Calculated properties

compound	symmetry	system	theory	density of states N(E) averaged over approximately EF ± 0.2 eV [states/eV per atom]
Ag2I3	R-3c	-	DFT-r2SCAN	1.126
CuSn3O4	P4mm	(001) in-plane biaxial strain of -1.6%	DFT (LDA)	0.207